{"formula": "FrRbLuInI6", "sg": "#216", "xc": "LDA", "remark": "doubtful: it includes the strain energy of another functional's geometry", "formation enthalpy [eV per atom]": -1.45}